DFT results

GGA-PBEsol gives a V_{Ti}× center (next to 3 C and 3 N) in CHf₂N₃Ti₂ (R3m, #160) (32 atoms per supercell) an average outward displacement of the defect's nearest neighbors of 0.080 Å and a largest displacement of a host atom of 0.105 Å.
GGA-PBEsol predicts that a Ga_{Zn} center in CuHf₂Si₄Zn (P-4m2, #115) (site fraction 1/4) has a density of states N(E) averaged over approximately EF ± 0.4 eV of 0.186 states/eV per atom.
r²SCAN gives the (100) surface of La2BiO2 (I4/mmm) (6.1 Å film) (remark: doubtful: it includes the strain energy of another functional's geometry) a surface energy per unit area of 0.84 J m⁻².
SCAN predicts that a (11-20)-oriented CdMg₂O₄Zn surface (P3m1, #156) (6.7 Å thick layer) has an E_vac − E_VBM of 5.96 eV.
LDA gives a sheet of Sn2SSe (Pmc21) (1 layer) a conduction-band effective mass of 0.13 m0.
LDA predicts that a Liᵢ× center in InN₆Sc₅ (P-3m1, #164) (36 atoms per supercell) has a theoretical largest energy gap near the Fermi level of 0.240 eV and a theoretical HOMO-LUMO energy gap ΔEHL of 0.000 eV.
revPBE+SOC predicts that B₈Nb₃Zr (P6/mmm, #191) has a density of states N(E) averaged over approximately EF ± 0.4 eV of 0.312 states/eV per atom.
PW91 gives a (110)-oriented L10 InMg surface (11.6 Å thick layer) a density of states N(E) averaged over approximately EF ± 0.2 eV of 0.493 states/eV per atom.